Simulation summary

RuCo₂Ni₂Si₁₀ in R3̄m, rhombohedral, +2% biaxial strain in the (0001) plane by DFT (PBEsol) -> strain normal to the (0001) plane -1.610 %
Cs₂Al₂SO₃ in R3̄m, rhombohedral, +0.75% biaxial strain in the (0001) plane by DFT (PBE) -> strain normal to the (0001) plane -0.395 %